Computed values

Within r2SCAN+rVV10//rev-vdW-DF2, the reaction Ru(cod)(CO)3* → Ru(cod)(CO)2* + CO* on Ru(0001) (cod: 1,5-cyclooctadiene) (remark: the same calculation in rev-vdW-DF2 missed its lab check; the saddle is mainly another motion than the bond's breaking) is found to have a saddle-point energy with respect to the gaseous reactant of -4.71 eV. The reaction N-H* + Hf(MeCp)2Me2 → N-Hf(MeCp)2Me* + CH4 (Hf(MeCp)2Me2 = dimethylbis(methylcyclopentadienyl)hafnium) at a full inhibitor layer of acetylacetone (enol) (bound by Hacac + NH2* → C5H7O2* + NH3; 3.4 per nm²), less one molecule per cell, on a-Si<sub>3</sub>N<sub>4</sub> with an areal density of 4.3 per nm² for NH<sub>2</sub> and 4.3 per nm² for NH (1.16 nm² supercell) was studied in rev-vdW-DF2//r2SCAN+rVV10 (remark: not checked against measurements; its edge-sharing tetrahedra may be unusually reactive; one patch of a glass that a learned potential made; the slab has a lower form), where its transition-state level, with the zero of energy at the separated reactants equals 1.71 eV, its surface reaction barrier starting from the adsorbed state equals 2.52 eV, its ΔE<sub>TS</sub> = E<sub>TS</sub>(with inhibitor) − E<sub>TS</sub>(without inhibitor), best site on each surface equals 1.48 eV and its E(separated products) − E(separated reactants) equals -0.12 eV. the gas-phase reaction Al(nPr)Cl2 → AlCl2 + nPr was studied in a collision-limit estimate on r2SCAN-D4//PBE0-D3(BJ) (remark: not checked against measurements), where its upper bound on log10(k∞/s⁻¹) at 200 °C equals -13.9, its upper bound on log10(k∞/s⁻¹) at 300 °C equals -8.1 and its upper bound on log10(k∞/s⁻¹) at 400 °C equals -4.0. Within r2SCAN+rVV10, the reaction P-O + H2 → P-H + H-O of one molecule with one P-O bond in P-doped silica glass (PSG, atomic P/Si = 1/8, Si<sub>32</sub>P<sub>4</sub>O<sub>74</sub> supercell) (single representative site, bond length 1.55 Å, bond angle 145° at the leaving O, nearest neighbors 4 O for the attacked P and 1 P and 1 Si for the leaving O) (remark: barely checked against measurements; the glass is a bond-switching model; probably about 0.2 eV too low, to judge by coupled cluster on molecules; the highest of 2 saddles; the H passes by way of another atom; a higher saddle may lie on the way) is found to have a barrier height ΔE‡ relative to the infinitely separated molecule and glass of 2.22 eV and an activation energy E<sub>a</sub> from the lowest-energy pre-reaction state at the bond of 2.05 eV.